Simulation summary

r²SCAN-L gives TiV3O8 (No. 71) (remark: doubtful: it includes the strain energy of another functional's geometry) an excess enthalpy over a mechanical mixture of P42/mnm VO2 and P42/mnm TiO2 of 18.54 meV per atom.